According to DFT-PBEsol, the band of the wag of CH2 bonded to C and Si (mixed with the rock of CH3 bonded to C; one mode per cell) at the reacting site before the step O-H* + O-Si(nPr)Cl2* → (O)2Si(nPr)Cl* + HCl (earlier: Si(nPr)Cl3 binds at O-H and loses Cl as HCl) on a-SiO2 surface at a coverage of 4.1 OH/nm² (1.5 nm² supercell) (remark: such values missed their lab check in r2SCAN+rVV10; one small patch, and a learned potential made the glass) has a harm. freq. of 1172 cm^-1.